We ran r2SCAN meta-GGA on As on Zn's site in zinc-blende ZnS in F-43m and found that its Bader charge of the As atom in charge state +3 is 1.19 e, its Bader charge of the As atom in charge state +2 is 0.97 e, its Bader charge of the As atom in charge state +1 is 0.91 e, its Bader charge of the As atom in charge state 0 is 0.61 e and its Bader charge of the As atom in charge state -1 is 0.29 e.